hexagonal Nb-Ir-Co compound NbIrCo (P6$_{3}$/mmc, no. 194) | DFT-PBEsol | lowest optical-branch frequency at the BZ center (negative for an imaginary mode): 109.0 cm⁻¹
tetragonal ZrMoN (zirconium molybdenum nitride) (P4/nmm, no. 129), at p = 16 GPa | DFT-r2SCAN | lowest optical-branch frequency at the BZ center (negative for an imaginary mode): 143.1 cm⁻¹
hexagonal Ba$_{2}$SrCl$_{6}$ (barium strontium chloride) (P-62m, no. 189), sheared by +3% between the [1-100] and [0001] axes | DFT-PBEsol | lowest optical-branch frequency at the BZ center (negative for an imaginary mode): 54.81 cm⁻¹ | ⟨ε$_{∞}$⟩: 3.432 | long-wavelength index of refraction (isotropic average): 1.853
rhombohedral B2 Ca1 O6 Y1 (R-3, no. 148) | DFT-r2SCAN | lowest optical-branch frequency at the BZ center (negative for an imaginary mode): 128.8 cm⁻¹
Sc2Se2Te (Immm) | DFT (LDA) | lowest optical-branch frequency at the BZ center (negative for an imaginary mode): 53.13 cm⁻¹
hexagonal LiVTe$_{2}$ (lithium vanadium telluride) (P6$_{3}$/mmc, no. 194), +2% equibiaxial strain in (0001), other strain components zero | DFT (LDA) | lowest optical-branch frequency at the BZ center (negative for an imaginary mode): 36.14 cm⁻¹
tetragonal V-Pt-Zn compound V$_{2}$Pt$_{3}$Zn (P4/mmm, no. 123), under uniaxial strain of +0.75% in the [001] direction | DFT-r2SCAN | lowest optical-branch frequency at the BZ center (negative for an imaginary mode): 63.94 cm⁻¹
tetragonal Bi2 Cd1 Ge1 (I-42d, no. 122) | DFT (LDA) | lowest optical-branch frequency at the BZ center (negative for an imaginary mode): 15.85 cm⁻¹
BiSeBr (P21/m), on the lattice of BiTeBr | PET-MAD-S 1.6+D3(BJ) (machine-learned potential) | lowest optical-branch frequency at the BZ center (negative for an imaginary mode): 30.73 cm⁻¹
Cs2SrCdBi2 (P-4m2) | DFT-r2SCAN | lowest optical-branch frequency at the BZ center (negative for an imaginary mode): 37.40 cm⁻¹
Ag3TaSSe3 (R3m), -1.5% biaxial strain in the (0001) plane | DFT-r2SCAN | lowest optical-branch frequency at the BZ center (negative for an imaginary mode): 34.59 cm⁻¹ | ⟨ε$_{∞}$⟩: 4.933 | long-wavelength index of refraction (isotropic average): 2.221 | birefringence n$_{∥}$ − n$_{⊥}$ relative to the optic axis: 0.058
rhombohedral RbCrS$_{2}$ (rubidium chromium sulfide) (R3m, no. 160), +2% equibiaxial strain in (10-10), other strain components zero | SevenNet-l3i5 (machine-learned potential) | lowest optical-branch frequency at the BZ center (negative for an imaginary mode): 69.15 cm⁻¹